First-principles data

[transition-state theory on optB88-vdW//r²SCAN+rVV10] amorphous HfO2 surface bearing 6.7 OH groups per nm², reaction O-[C3H7Cl2Si]* + HfCp(NMe2)3 → O-Hf(C5H5)(NMe2)2* + [C3H7Cl2Si]NMe2 (HfCp(NMe2)3 = (cyclopentadienyl)tris(dimethylamido)hafnium) at a full inhibitor layer of trichloro(propyl)silane (bound by Si(nPr)Cl3 + H* → SiC3H7Cl2* + HCl; 2.5 per nm²), A = 1.19 nm², P = 10 Pa (remark: not checked against measurements; from a constrained structure, not a true saddle; one patch of a glass that a learned potential made; the final products' energy is unknown; with estimated vibrations): log10(r_net / s⁻¹) per site at 150 °C, competing reactions neglected = -37.4, log10(r_net / s⁻¹) per site at 250 °C, competing reactions neglected = -31.6, log10(r_net / s⁻¹) per site at 350 °C, competing reactions neglected = -27.7
[transition-state theory on r²SCAN+rVV10] amorphous Si2N2O slab bearing NH2 (1.7 nm⁻²), OH (3.4 nm⁻²) and NH (3.4 nm⁻²), reaction O-H* + HfCl4 → O-HfCl3* + HCl at a full inhibitor layer of (dimethylamino)trimethylsilane (bound by SiMe3(NMe2) + H* → SiC3H9* + C2H7N; 2.5 per nm²), A = 1.18 nm², P = 10 Pa (remark: not checked against measurements; from a constrained structure, not a true saddle; its edge-sharing tetrahedra may be unusually reactive; one patch of a glass that a learned potential made; the slab has a lower form; with estimated vibrations): log10(r_net / s⁻¹) per site at 150 °C, competing reactions neglected = -21.3, log10(r_net / s⁻¹) per site at 250 °C, competing reactions neglected = -17.5, log10(r_net / s⁻¹) per site at 350 °C, competing reactions neglected = -14.9
[transition-state theory on HSE06-D3(BJ)//r²SCAN+rVV10] amorphous SiO2 surface bearing 4.1 OH groups per nm², reaction O-H* + Ru(cymene)(chd) → O-Ru(cymene)(chd·H)* (Ru(cymene)(chd) = (1,3-cyclohexadiene)(p-cymene)ruthenium) at a full inhibitor layer of bis(dimethylamino)dimethylsilane (bound by SiMe2(NMe2)2 + H* → SiC4H12N* + C2H7N; 2.1 per nm²), less one molecule per cell,, A = 1.45 nm², P = 10 Pa (remark: not checked against measurements; one patch of a glass that a learned potential made; the product can fall back, so it assumes a further step that takes 1 s; the reference layer relaxed to a lower form; the slab has a lower form; with estimated vibrations): log10(r_net / s⁻¹) per site at 150 °C, competing reactions neglected = -14.8, log10(r_net / s⁻¹) per site at 250 °C, competing reactions neglected = -15.1, log10(r_net / s⁻¹) per site at 350 °C, competing reactions neglected = -15.3
[transition-state theory on r²SCAN+rVV10] a-Si3N4 surface bearing 4.3 NH2 groups and 4.3 NH groups per nm², reaction C5HF6O2* + H2 → Hhfac + H* at a full inhibitor layer of hexafluoroacetylacetone (enol) (bound by Hhfac + NH2* → C5HO2F6* + NH3; 1.7 per nm²), A = 1.16 nm², P = 10 Pa (remark: this method missed its lab check on layers' densities and losses; its edge-sharing tetrahedra may be unusually reactive; one patch of a glass that a learned potential made; the slab has a lower form): log10(r_net / s⁻¹) per site at 150 °C, competing reactions neglected = -21.8, log10(r_net / s⁻¹) per site at 250 °C, competing reactions neglected = -17.3, log10(r_net / s⁻¹) per site at 350 °C, competing reactions neglected = -14.2, log10(r_net / s⁻¹) per site at 450 °C, competing reactions neglected = -12.0
[transition-state theory on rev-vdW-DF2//r²SCAN+rVV10] amorphous Ta2O5 surface bearing 4.7 OH groups per nm², reaction Mo(CO)6 → Mo(CO)5* + CO, A = 1.27 nm², P = 10 Pa (remark: this method missed its lab check on sticking probabilities; one patch of a glass that a learned potential made; the slab has a lower form): log10(r_net / s⁻¹) per site at 150 °C, competing reactions neglected = -9.0, log10(r_net / s⁻¹) per site at 250 °C, competing reactions neglected = -7.3, log10(r_net / s⁻¹) per site at 350 °C, competing reactions neglected = -6.2, log10(r_net / s⁻¹) per site at 450 °C, competing reactions neglected = -5.4
[transition-state theory on rev-vdW-DF2//r²SCAN+rVV10] clean (110) facet of W, reaction HfCp(OMe)3 → Hf(C5H5)(OMe)2* + OMe* (HfCp(OMe)3 = (cyclopentadienyl)trimethoxohafnium) at a full inhibitor layer of butanethiol (bound by BuSH → C4H9* + S* + ½ H2; 2.7 per nm²), A = 1.48 nm², P = 10 Pa (remark: not checked against measurements; no saddle was found; the inhibitors move aside, over an unknown barrier; the product can fall back, so it assumes a further step that takes 1 s; the products lie above the transition state; with estimated vibrations): log10(r_net / s⁻¹) per site at 150 °C, competing reactions neglected = -25.9, log10(r_net / s⁻¹) per site at 250 °C, competing reactions neglected = -24.6, log10(r_net / s⁻¹) per site at 350 °C, competing reactions neglected = -23.7
[transition-state theory on optB88-vdW//r²SCAN+rVV10] amorphous Al2O3 surface bearing 7.2 OH groups per nm², reaction [C4H12NSi]* + Mo(cht)(CO)3 → [C4H12NSi]Mo(cht)(CO)2* + CO (Mo(cht)(CO)3 = tricarbonyl(cycloheptatriene)molybdenum) at a full inhibitor layer of bis(dimethylamino)dimethylsilane (bound by SiMe2(NMe2)2 + H* → SiC4H12N* + C2H7N; 1.8 per nm²), A = 1.11 nm², P = 10 Pa (remark: not checked against measurements; a spectator ligand has slipped on or left its metal; an unconfirmed saddle; one patch of a glass that a learned potential made; the slab has a lower form; with estimated vibrations): log10(r_net / s⁻¹) per site at 150 °C, competing reactions neglected = -14.3, log10(r_net / s⁻¹) per site at 250 °C, competing reactions neglected = -12.0, log10(r_net / s⁻¹) per site at 350 °C, competing reactions neglected = -10.4
[transition-state theory on rev-vdW-DF2//r²SCAN+rVV10] clean TiN(100) surface, reaction MeSH → CH3S* + H* (by C-H scission, with the H going to the surface's N; MeSH = methanethiol), A = 1.16 nm², P = 10 Pa (remark: this method missed its lab check on sticking probabilities; the product can fall back, so it assumes a further step that takes 1 s; with estimated vibrations): log10(r_net / s⁻¹) per site at 150 °C, competing reactions neglected = -17.1, log10(r_net / s⁻¹) per site at 250 °C, competing reactions neglected = -16.2, log10(r_net / s⁻¹) per site at 350 °C, competing reactions neglected = -15.6, log10(r_net / s⁻¹) per site at 450 °C, competing reactions neglected = -15.2
[transition-state theory on optB88-vdW//r²SCAN+rVV10] bare (010) surface plane of NiSi (Pnma indexing, shortest cell edge along b), reaction HfCl4 → HfCl3* + Cl* at a full inhibitor layer of aniline (bound by aniline → C6H6N* + H*; 2.7 per nm²), less one molecule per cell,, A = 1.13 nm², P = 10 Pa (remark: not checked against measurements; other bonds change too; the product can fall back, so it assumes a further step that takes 1 s; the slab has a lower form; with estimated vibrations): log10(r_net / s⁻¹) per site at 150 °C, competing reactions neglected = -3.5, log10(r_net / s⁻¹) per site at 250 °C, competing reactions neglected = -4.1, log10(r_net / s⁻¹) per site at 350 °C, competing reactions neglected = -5.5
[transition-state theory on optB88-vdW//r²SCAN+rVV10] clean (0001) facet of Ru, reaction Hf(OtBu)4 → Hf(OtBu)3* + OtBu* (Hf(OtBu)4 = tetrakis(tert-butoxo)hafnium) at a full inhibitor layer of ethanol (bound by EtOH → C2H5O* + ½ H2; 5.7 per nm²), less one molecule per cell,, A = 1.57 nm², P = 10 Pa (remark: not checked against measurements; from a constrained structure, not a true saddle; the final products' energy is unknown; the inhibitors move aside, over an unknown barrier; with estimated vibrations): log10(r_net / s⁻¹) per site at 150 °C, competing reactions neglected = -32.4, log10(r_net / s⁻¹) per site at 250 °C, competing reactions neglected = -27.2, log10(r_net / s⁻¹) per site at 350 °C, competing reactions neglected = -23.7
[transition-state theory on optB88-vdW//r²SCAN+rVV10] amorphous TiO2 surface bearing 4.1 OH groups per nm², reaction O-[C4H12NSi]* + Ti(NMe2)4 → O-Ti(NMe2)3* + [C4H12NSi]NMe2* (Ti(NMe2)4 = tetrakis(dimethylamido)titanium) at a full inhibitor layer of bis(dimethylamino)dimethylsilane (bound by SiMe2(NMe2)2 + H* → SiC4H12N* + C2H7N; 2.0 per nm²), A = 1.46 nm², P = 10 Pa (remark: not checked against measurements; from a constrained structure, not a true saddle; one patch of a glass that a learned potential made; the product can fall back, so it assumes a further step that takes 1 s; the true top may be higher; with estimated vibrations): log10(r_net / s⁻¹) per site at 150 °C, competing reactions neglected = -13.3, log10(r_net / s⁻¹) per site at 250 °C, competing reactions neglected = -14.4, log10(r_net / s⁻¹) per site at 350 °C, competing reactions neglected = -15.2
[transition-state theory on rev-vdW-DF2//r²SCAN+rVV10] bare Cu(111), reaction Si(nBu)(OH)3 → C4H11O3Si* + H* (by O-H scission; Si(nBu)(OH)3 = butyltrihydroxysilane), 0.88 nm² cell, gas at 10 Pa (remark: this method missed its lab check on sticking probabilities; assumes that the H is carried off; crowded by its periodic images): log10(r_net / s⁻¹) per site at 150 °C, competing reactions neglected = -1.9, log10(r_net / s⁻¹) per site at 250 °C, competing reactions neglected = -1.9, log10(r_net / s⁻¹) per site at 350 °C, competing reactions neglected = -1.8, log10(r_net / s⁻¹) per site at 450 °C, competing reactions neglected = -1.8
[transition-state theory on r²SCAN+rVV10] Cu2O(100) with 5.6 bridging OH per nm² (a model of copper's native oxide), reaction SiMe3(NMe2) → SiMe3* + NMe2* (with further changes of bonds; SiMe3(NMe2) = (dimethylamino)trimethylsilane), 1.43 nm² cell, gas at 10 Pa (remark: this method missed its lab check on sticking probabilities; other bonds change too; with estimated vibrations): log10(r_net / s⁻¹) per site at 150 °C, competing reactions neglected = -8.8, log10(r_net / s⁻¹) per site at 250 °C, competing reactions neglected = -7.4, log10(r_net / s⁻¹) per site at 350 °C, competing reactions neglected = -6.5, log10(r_net / s⁻¹) per site at 450 °C, competing reactions neglected = -6.0